Relaxed structures from a DFT study of a Ga vacancy near the interface of pseudomorphic Al0.5Ga0.5N on GaN(0001)

They can include metastable forms and reference structures, such as a clean host or a free molecule. Learned potentials proposed many of the starting structures, and made any amorphous part.

A periodic cell (Al80Ga239N320, net moment 3 μB), relaxed in HSE06:
639
Lattice="12.7344 11.0283 0 -12.7344 11.0283 0 0 0 25.6158" pbc="T T T"
N -0.002 1.838 0.718
N -4.779 4.594 0.68
N -1.593 4.598 0.722
N 1.588 4.595 0.678
N 4.778 4.597 0.722
N -6.37 7.351 0.681
N -3.182 7.353 0.725
N -0.005 7.353 0.677
N 3.185 7.357 0.718
N 6.366 7.353 0.677
N -11.142 10.108 0.722
N -7.961 10.106 0.677
N -4.774 10.11 0.725
N -1.595 10.109 0.68
N 1.593 10.112 0.724
N 4.773 10.11 0.68
N 7.96 10.111 0.725
N 11.139 10.108 0.68
N -9.554 12.864 0.678
N -6.363 12.866 0.718
N -3.186 12.866 0.68
N 0.001 12.868 0.725
N 3.181 12.866 0.681
N 6.368 12.868 0.725
N 9.547 12.866 0.68
N -4.776 15.624 0.677
N -1.59 15.625 0.725
N 1.589 15.623 0.681
N 4.776 15.625 0.725
N -3.183 18.382 0.725
N -0.003 18.379 0.681
N 3.185 18.382 0.726
Ga -3.19 3.674 1.333
Ga -0.001 3.677 1.336
Ga 3.178 3.674 1.315
Ga -4.781 6.43 1.333
Ga -1.587 6.436 1.347
Ga 1.586 6.437 1.323
Ga 4.78 6.442 1.336
Ga -9.547 9.194 1.347
Ga -6.372 9.187 1.333
Ga -3.179 9.193 1.347
Ga -0.006 9.189 1.333
Ga 3.188 9.196 1.345
Ga 6.362 9.189 1.333
Ga 9.554 9.193 1.347
Ga -11.143 11.947 1.336
Ga -7.96 11.941 1.323
Ga -4.769 11.949 1.345
Ga -1.597 11.945 1.333
Ga 4.77 11.946 1.333
Ga 11.135 11.944 1.332
Ga 1.596 11.952 1.347
Ga 7.962 11.951 1.347
Ga -6.358 14.705 1.336
Ga -3.188 14.702 1.333
Ga 0.005 14.708 1.347
Ga 3.178 14.703 1.334
Ga 6.371 14.708 1.347
Ga -4.782 17.459 1.333
Ga -1.588 17.465 1.347
Ga 1.586 17.459 1.334
Ga 4.78 17.465 1.347
Ga -0.007 20.215 1.333
N -3.186 3.675 3.294
N -0.002 3.672 3.29
N 3.181 3.675 3.292
N -4.777 6.432 3.295
N -1.588 6.433 3.304
N 1.592 6.437 3.282
N 4.773 6.44 3.29
N -9.55 9.195 3.304
N -6.369 9.19 3.294
N -3.181 9.19 3.303
N -0.002 9.19 3.294
N 3.184 9.194 3.302
N 6.363 9.19 3.294
N 9.55 9.19 3.303
N -11.147 11.948 3.29
N -7.956 11.946 3.282
N -4.773 11.947 3.302
N -1.593 11.947 3.294
N 1.593 11.95 3.303
N 4.772 11.948 3.295
N 7.959 11.949 3.303
N 11.138 11.945 3.294
N -6.363 14.7 3.29
N -3.187 14.703 3.294
N 0.001 14.707 3.303
N 3.181 14.705 3.295
N 6.368 14.707 3.303
N -4.781 17.459 3.296
N -1.592 17.463 3.303
N 1.589 17.462 3.295
N 4.776 17.464 3.303
N -0.004 20.218 3.294
Ga -0.004 1.836 3.927
Ga -4.775 4.596 3.934
Ga -1.593 4.593 3.931
Ga 1.594 4.595 3.895
Ga 4.771 4.593 3.891
Ga -6.366 7.353 3.934
Ga -3.183 7.351 3.931
Ga 0.003 7.353 3.935
Ga 3.182 7.354 3.927
Ga 6.364 7.353 3.935
Ga -11.146 10.111 3.931
Ga -7.957 10.112 3.935
Ga -4.776 10.107 3.931
Ga -1.591 10.11 3.934
Ga 1.59 10.111 3.93
Ga 4.776 10.112 3.934
Ga 7.956 10.109 3.93
Ga 11.141 10.108 3.934
Ga -9.551 12.869 3.895
Ga -6.367 12.864 3.927
Ga -3.182 12.867 3.934
Ga -0.001 12.867 3.931
Ga 3.184 12.869 3.934
Ga 6.365 12.867 3.931
Ga 9.549 12.867 3.934
Ga -4.776 15.622 3.935
Ga -1.594 15.623 3.93
Ga 1.592 15.625 3.934
Ga 4.773 15.624 3.931
Ga -3.188 18.379 3.931
Ga -0.001 18.381 3.934
Ga 3.182 18.382 3.932
N 1.394 4.709 5.818
N 4.972 4.709 5.816
N -9.552 12.637 5.818
N -0.012 1.832 5.889
N -4.779 4.595 5.892
N -1.603 4.592 5.891
N -6.366 7.349 5.892
N -3.183 7.35 5.891
N -0.003 7.363 5.893
N 3.182 7.364 5.889
N 6.369 7.363 5.893
N -11.152 10.101 5.892
N -7.952 10.101 5.893
N -4.774 10.106 5.891
N -1.594 10.112 5.892
N 1.589 10.114 5.891
N 4.775 10.114 5.892
N 7.958 10.112 5.89
N 11.138 10.106 5.892
N -6.358 12.86 5.889
N -3.181 12.866 5.892
N -0.001 12.868 5.891
N 3.183 12.869 5.892
N 6.365 12.868 5.891
N 9.547 12.866 5.892
N -4.766 15.621 5.893
N -1.59 15.623 5.89
N 1.592 15.625 5.892
N 4.773 15.625 5.891
N -3.187 18.379 5.891
N -0.003 18.377 5.892
N 3.182 18.382 5.891
Ga -3.193 3.675 6.529
Ga -4.774 6.432 6.527
Ga -1.591 6.432 6.527
Ga -9.552 9.192 6.527
Ga -6.361 9.183 6.529
Ga -3.182 9.188 6.527
Ga -0.003 9.2 6.529
Ga 3.182 9.204 6.529
Ga 6.368 9.2 6.529
Ga 9.546 9.188 6.527
Ga -4.765 11.94 6.529
Ga -1.59 11.949 6.527
Ga 7.955 11.949 6.527
Ga 11.13 11.941 6.529
Ga 1.591 11.951 6.527
Ga 4.774 11.952 6.527
Ga -3.175 14.703 6.529
Ga 0.001 14.706 6.526
Ga 3.183 14.706 6.526
Ga 6.363 14.706 6.526
Ga -4.779 17.46 6.527
Ga -1.595 17.46 6.526
Ga 1.591 17.462 6.526
Ga 4.774 17.462 6.526
Ga -0.007 20.211 6.529
Ga -0.031 3.646 6.556
Ga 1.602 6.474 6.556
Ga 4.763 6.473 6.556
Ga -11.185 11.936 6.556
Ga -7.919 11.936 6.556
Ga -6.34 14.674 6.556
N -3.187 3.676 8.485
N -0.01 3.672 8.495
N -4.776 6.433 8.484
N -1.593 6.433 8.486
N 1.59 6.443 8.492
N 4.774 6.442 8.495
N -9.552 9.19 8.486
N -6.367 9.188 8.485
N -3.184 9.19 8.486
N -0.002 9.193 8.485
N 3.182 9.193 8.488
N 6.367 9.193 8.485
N 9.548 9.19 8.486
N -11.152 11.941 8.495
N -7.952 11.942 8.492
N -4.775 11.946 8.488
N -1.592 11.948 8.484
N 1.59 11.949 8.486
N 4.774 11.949 8.484
N 7.957 11.948 8.486
N 11.139 11.946 8.485
N -6.36 14.7 8.495
N -3.182 14.704 8.485
N -0.001 14.705 8.486
N 3.182 14.705 8.483
N 6.365 14.705 8.486
N -4.777 17.462 8.484
N -1.594 17.461 8.486
N 1.59 17.462 8.483
N 4.774 17.461 8.486
N -0.003 20.216 8.485
N 3.182 3.676 8.559
Ga -0.004 1.837 9.132
Ga -4.777 4.596 9.119
Ga -1.596 4.596 9.126
Ga 1.614 4.583 9.09
Ga 4.75 4.581 9.092
Ga -6.367 7.351 9.119
Ga -3.186 7.351 9.121
Ga -0.002 7.354 9.123
Ga 3.181 7.353 9.132
Ga 6.369 7.354 9.123
Ga -11.145 10.106 9.125
Ga -7.959 10.108 9.123
Ga -4.777 10.107 9.122
Ga -1.592 10.111 9.119
Ga 1.589 10.11 9.122
Ga 4.775 10.111 9.12
Ga 7.957 10.11 9.122
Ga 11.141 10.109 9.119
Ga -9.551 12.893 9.089
Ga -6.368 12.865 9.133
Ga -3.183 12.867 9.12
Ga -0.002 12.867 9.121
Ga 3.183 12.868 9.118
Ga 6.364 12.867 9.121
Ga 9.55 12.867 9.12
Ga -4.774 15.625 9.123
Ga -1.593 15.623 9.122
Ga 1.592 15.625 9.118
Ga 4.772 15.623 9.12
Ga -3.187 18.379 9.121
Ga -0.001 18.38 9.119
Ga 3.181 18.38 9.12
N -0.006 1.835 11.087
N -4.776 4.596 11.075
N -1.599 4.594 11.083
N 1.583 4.602 11.074
N 4.781 4.599 11.08
N -6.366 7.352 11.075
N -3.188 7.351 11.081
N -0.002 7.357 11.078
N 3.18 7.353 11.087
N 6.37 7.356 11.078
N -11.148 10.104 11.083
N -7.957 10.107 11.078
N -4.779 10.107 11.082
N -1.592 10.112 11.076
N 1.588 10.109 11.082
N 4.776 10.112 11.076
N 7.955 10.109 11.081
N 11.143 10.11 11.076
N -9.55 12.856 11.074
N -6.369 12.864 11.087
N -3.182 12.867 11.076
N -0.004 12.865 11.081
N 3.184 12.868 11.075
N 6.363 12.865 11.081
N 9.551 12.867 11.076
N -4.771 15.625 11.078
N -1.595 15.622 11.081
N 1.593 15.625 11.075
N 4.771 15.622 11.08
N -3.187 18.379 11.081
N 0 18.38 11.075
N 3.18 18.378 11.08
Ga -3.188 3.675 11.72
Ga 0.002 3.68 11.706
Ga 3.18 3.675 11.69
Ga -4.779 6.431 11.719
Ga -1.592 6.434 11.709
Ga 1.586 6.428 11.717
Ga 4.777 6.431 11.706
Ga -9.551 9.191 11.708
Ga -6.37 9.188 11.719
Ga -3.183 9.191 11.708
Ga -0.004 9.19 11.719
Ga 3.184 9.192 11.71
Ga 6.363 9.19 11.719
Ga 9.551 9.191 11.708
Ga -11.138 11.948 11.706
Ga -7.967 11.946 11.717
Ga -4.775 11.948 11.71
Ga -1.595 11.946 11.719
Ga 1.592 11.949 11.708
Ga 4.771 11.947 11.719
Ga 7.959 11.949 11.708
Ga 11.138 11.946 11.721
Ga -6.369 14.709 11.706
Ga -3.187 14.703 11.72
Ga 0.001 14.706 11.707
Ga 3.18 14.703 11.718
Ga 6.367 14.706 11.707
Ga -4.779 17.46 11.72
Ga -1.592 17.462 11.708
Ga 1.588 17.46 11.718
Ga 4.776 17.462 11.707
Ga -0.005 20.216 11.719
N -3.216 3.659 13.687
N 0.027 3.693 13.663
N 3.152 3.659 13.675
N -4.807 6.416 13.686
N 1.56 6.418 13.687
N -1.563 6.451 13.663
N 4.805 6.453 13.663
N -9.521 9.207 13.663
N -6.398 9.172 13.686
N -3.154 9.208 13.662
N -0.032 9.174 13.687
N 3.213 9.21 13.664
N 6.336 9.174 13.687
N 9.58 9.208 13.662
N -7.989 11.928 13.687
N -1.623 11.93 13.686
N 4.744 11.931 13.686
N 11.11 11.929 13.687
N -11.115 11.964 13.663
N -4.745 11.964 13.664
N 1.621 11.966 13.662
N 7.988 11.965 13.662
N -6.336 14.722 13.663
N -3.214 14.687 13.687
N 0.03 14.722 13.662
N 3.152 14.687 13.685
N 6.396 14.722 13.662
N -4.806 17.444 13.687
N 1.56 17.444 13.686
N -1.562 17.479 13.662
N 4.805 17.479 13.662
N -0.032 20.2 13.686
Ga 0.001 1.84 14.278
Al -4.778 4.595 14.267
Ga -1.59 4.596 14.28
Al 1.592 4.593 14.26
Ga 4.774 4.595 14.273
Al -6.369 7.351 14.267
Ga -3.182 7.354 14.28
Al -0.002 7.352 14.266
Ga 3.185 7.354 14.278
Al 6.364 7.352 14.267
Ga -11.142 10.111 14.279
Al -7.961 10.109 14.266
Ga -4.774 10.111 14.28
Al -1.594 10.109 14.267
Ga 1.593 10.111 14.28
Al 4.773 10.109 14.267
Ga 7.96 10.111 14.28
Al 11.14 10.108 14.267
Al -9.553 12.868 14.26
Ga -6.366 12.868 14.278
Al -3.186 12.866 14.267
Ga 0.001 12.868 14.28
Al 3.181 12.866 14.267
Ga 6.368 12.868 14.28
Al 9.548 12.866 14.267
Al -4.778 15.623 14.267
Ga -1.59 15.625 14.28
Al 1.59 15.623 14.267
Ga 4.777 15.625 14.28
Ga -3.183 18.382 14.28
Al -0.003 18.38 14.267
Ga 3.185 18.382 14.28
N 0.027 1.855 16.238
N -4.809 4.577 16.163
N -1.565 4.612 16.238
N 1.559 4.577 16.16
N 4.803 4.612 16.235
N -6.401 7.333 16.163
N -0.034 7.334 16.163
N 6.334 7.334 16.163
N -3.156 7.369 16.238
N 3.211 7.37 16.238
N -11.115 10.126 16.238
N -7.992 10.09 16.163
N -4.748 10.126 16.239
N -1.625 10.091 16.163
N 1.619 10.127 16.239
N 4.742 10.091 16.163
N 7.987 10.126 16.238
N 11.109 10.091 16.163
N -9.584 12.848 16.16
N -3.217 12.848 16.164
N 3.15 12.848 16.163
N 9.517 12.848 16.163
N -6.339 12.883 16.238
N 0.028 12.883 16.238
N 6.395 12.883 16.238
N -4.808 15.605 16.163
N -1.564 15.64 16.238
N 1.559 15.605 16.163
N 4.803 15.64 16.238
N -3.156 18.397 16.238
N -0.033 18.362 16.163
N 3.211 18.397 16.238
Ga -3.194 3.671 16.805
Al 0.005 3.68 16.799
Ga 3.174 3.671 16.802
Ga -4.786 6.428 16.806
Al -1.588 6.437 16.801
Ga 1.582 6.427 16.803
Al 4.779 6.436 16.799
Al -9.547 9.193 16.801
Ga -6.377 9.185 16.805
Al -3.179 9.194 16.802
Ga -0.01 9.185 16.805
Al 3.188 9.194 16.801
Ga 6.357 9.185 16.805
Al 9.555 9.194 16.802
Ga -7.97 11.943 16.803
Ga -1.602 11.942 16.806
Ga 4.765 11.943 16.806
Ga 11.133 11.942 16.805
Al -11.138 11.951 16.799
Al -4.771 11.951 16.801
Al 1.596 11.951 16.802
Al 7.963 11.951 16.802
Al -6.364 14.708 16.799
Ga -3.194 14.7 16.806
Al 0.004 14.708 16.802
Ga 3.173 14.7 16.806
Al 6.371 14.708 16.802
Ga -4.785 17.457 16.805
Al -1.587 17.465 16.802
Ga 1.582 17.456 16.806
Al 4.78 17.465 16.802
Ga -0.01 20.213 16.805
N 0.033 3.696 18.695
N -1.559 6.453 18.696
N 4.809 6.453 18.695
N -9.518 9.21 18.696
N -3.15 9.21 18.696
N 3.217 9.211 18.696
N 9.584 9.21 18.696
N -11.109 11.967 18.695
N -4.742 11.967 18.696
N 1.625 11.968 18.696
N 7.992 11.967 18.696
N -6.334 14.725 18.695
N 0.033 14.725 18.696
N 6.4 14.725 18.696
N -1.558 17.481 18.696
N 4.809 17.481 18.696
N -3.216 3.658 18.765
N 3.151 3.658 18.763
N -4.808 6.415 18.765
N 1.559 6.415 18.764
N -6.399 9.172 18.765
N -0.032 9.173 18.765
N 6.335 9.173 18.765
N -7.991 11.929 18.764
N -1.624 11.93 18.765
N 4.743 11.93 18.765
N 11.11 11.929 18.765
N -3.216 14.687 18.765
N 3.151 14.687 18.765
N -4.808 17.444 18.765
N 1.559 17.443 18.765
N -0.033 20.2 18.765
Ga 0.008 1.843 19.332
Al -4.782 4.592 19.333
Ga -1.584 4.6 19.332
Al 1.586 4.592 19.331
Ga 4.783 4.6 19.331
Al -6.374 7.349 19.333
Al -0.006 7.349 19.332
Al 6.361 7.349 19.332
Ga -3.176 7.357 19.333
Ga 3.191 7.357 19.332
Ga -11.135 10.114 19.332
Al -7.965 10.106 19.332
Ga -4.768 10.114 19.333
Al -1.598 10.107 19.333
Ga 1.599 10.115 19.333
Al 4.769 10.107 19.332
Ga 7.966 10.114 19.334
Al 11.136 10.106 19.332
Al -9.557 12.864 19.331
Ga -6.36 12.872 19.332
Al -3.19 12.863 19.332
Ga 0.008 12.872 19.334
Al 3.177 12.864 19.333
Ga 6.375 12.872 19.334
Al 9.544 12.863 19.332
Al -4.782 15.62 19.332
Ga -1.584 15.629 19.334
Al 1.585 15.621 19.334
Ga 4.783 15.629 19.334
Ga -3.176 18.386 19.333
Al -0.006 18.377 19.333
Ga 3.191 18.385 19.334
N -4.811 4.576 21.226
N 1.556 4.575 21.225
N -6.403 7.332 21.226
N -0.036 7.333 21.225
N 6.332 7.333 21.225
N -7.995 10.089 21.225
N -1.628 10.09 21.226
N 4.74 10.09 21.225
N 11.107 10.089 21.225
N -9.586 12.846 21.225
N -3.219 12.847 21.225
N 3.148 12.847 21.226
N 9.515 12.847 21.225
N -4.811 15.604 21.225
N 1.556 15.604 21.226
N -0.036 18.36 21.226
N 0.029 1.856 21.294
N -1.562 4.613 21.294
N 4.805 4.613 21.294
N -3.154 7.37 21.295
N 3.213 7.371 21.294
N -11.113 10.127 21.294
N -4.746 10.127 21.295
N 1.621 10.128 21.295
N 7.989 10.127 21.295
N -6.337 12.884 21.294
N 0.03 12.885 21.296
N 6.397 12.885 21.296
N -1.562 15.642 21.295
N 4.805 15.641 21.296
N -3.154 18.399 21.295
N 3.213 18.398 21.295
Ga -3.195 3.671 21.862
Al 0.004 3.68 21.862
Ga 3.173 3.671 21.86
Ga -4.786 6.428 21.863
Al -1.588 6.437 21.863
Ga 1.581 6.428 21.86
Al 4.78 6.437 21.862
Al -9.546 9.193 21.863
Ga -6.377 9.185 21.862
Al -3.179 9.194 21.864
Ga -0.011 9.185 21.862
Al 3.188 9.195 21.863
Ga 6.356 9.185 21.862
Al 9.555 9.194 21.864
Ga -7.97 11.941 21.86
Ga -1.602 11.942 21.863
Ga 4.765 11.942 21.863
Ga 11.131 11.942 21.861
Al -11.138 11.95 21.862
Al -4.77 11.95 21.863
Al 1.596 11.951 21.864
Al 7.963 11.951 21.864
Al -6.362 14.708 21.862
Ga -3.194 14.699 21.862
Al 0.005 14.708 21.865
Ga 3.173 14.699 21.863
Al 6.372 14.708 21.865
Ga -4.786 17.456 21.861
Al -1.587 17.465 21.864
Ga 1.581 17.456 21.863
Al 4.78 17.465 21.865
Ga -0.011 20.213 21.862
N -3.219 3.657 23.821
N 0.034 3.697 23.758
N 3.149 3.657 23.821
N -4.81 6.414 23.822
N 1.557 6.415 23.82
N -1.558 6.454 23.758
N 4.811 6.455 23.758
N -9.516 9.21 23.758
N -6.401 9.171 23.821
N -3.149 9.211 23.76
N -0.034 9.172 23.821
N 3.218 9.213 23.758
N 6.333 9.172 23.821
N 9.585 9.211 23.76
N -7.993 11.927 23.82
N -1.626 11.928 23.822
N 4.741 11.929 23.822
N 11.107 11.927 23.82
N -11.108 11.967 23.758
N -4.739 11.967 23.758
N 1.626 11.969 23.76
N 7.993 11.968 23.76
N -6.332 14.725 23.758
N -3.217 14.685 23.821
N 0.035 14.726 23.76
N 3.149 14.686 23.823
N 6.402 14.725 23.76
N -4.809 17.443 23.82
N 1.557 17.443 23.822
N -1.557 17.482 23.76
N 4.81 17.482 23.76
N -0.035 20.199 23.821
Ga 0.003 1.841 24.382
Al -4.78 4.594 24.397
Ga -1.589 4.599 24.385
Al 1.586 4.594 24.392
Ga 4.781 4.599 24.383
Al -6.371 7.35 24.397
Ga -3.179 7.356 24.388
Al -0.006 7.352 24.394
Ga 3.188 7.358 24.382
Al 6.364 7.352 24.394
Ga -11.138 10.111 24.385
Al -7.963 10.106 24.394
Ga -4.77 10.112 24.387
Al -1.596 10.108 24.396
Ga 1.596 10.114 24.387
Al 4.771 10.109 24.396
Ga 7.964 10.113 24.388
Al 11.138 10.107 24.396
Al -9.555 12.863 24.392
Ga -6.361 12.869 24.382
Al -3.187 12.865 24.396
Ga 0.005 12.87 24.388
Al 3.179 12.865 24.397
Ga 6.372 12.87 24.388
Al 9.546 12.865 24.396
Al -4.778 15.623 24.394
Ga -1.587 15.627 24.388
Al 1.588 15.622 24.397
Ga 4.78 15.627 24.389
Ga -3.179 18.384 24.388
Al -0.004 18.379 24.397
Ga 3.188 18.384 24.388
